According to HSE06, Nb3CoIr2Al6 (space group Cmmm, No. 65) has a density of electronic states g(E) within roughly 0.4 eV on either side of the Fermi level of 0.245 states/eV per atom.
According to LDA, BaMgCdSb2 (space group F222) has a density of electronic states g(E) within roughly 0.4 eV on either side of the Fermi level of 0.087 states/eV per atom.
According to HSE06, FePd2Cu (space group Fmmm, No. 69) has a density of electronic states g(E) within roughly 0.4 eV on either side of the Fermi level of 0.316 states/eV per atom, an electron spin polarization in an energy window around EF of -45.30 % and a highest spin moment of any atom of 3.769 μB.
At the rVV10 level, Ti2Mo2Se5Te3 (space group P3m1, No. 156) (+3% biaxial strain in the (0001) plane, other dimensions held) shows a density of electronic states g(E) within roughly 0.4 eV on either side of the Fermi level of 0.420 states/eV per atom, an E_strained − E_unstrained of 17.77 meV per atom and an average in-plane stress (tensile positive) of 3.889 GPa.
According to optB88-vdW, CaPtIn2 (space group Cmcm, No. 63) has a density of electronic states g(E) within roughly 0.4 eV on either side of the Fermi level of 0.408 states/eV per atom.
At the BEEF-vdW level, AlB2-type zirconium boride (space group P6/mmm, No. 191) shows a density of electronic states g(E) within roughly 0.4 eV on either side of the Fermi level of 0.106 states/eV per atom.
At the optB86b-vdW level, Co2PdPt5 (space group I4/mmm, No. 139) shows a density of electronic states g(E) within roughly 0.4 eV on either side of the Fermi level of 1.402 states/eV per atom, an electron spin polarization in an energy window around EF of -46.47 % and a highest spin moment of any atom of 1.923 μB.
According to LDA (VWN), ScCu2Au2Sn (space group Imm2, No. 44) has a density of electronic states g(E) within roughly 0.4 eV on either side of the Fermi level of 0.527 states/eV per atom.